Calculations on Zr2Ni5Ir (No. 55) with r²SCAN yield an E_f of -0.49 eV atom⁻¹.
With r2SCAN+rVV10, we obtain for Rb2ZnSnCl6 (No. 1) an E_f of -1.73 eV atom⁻¹.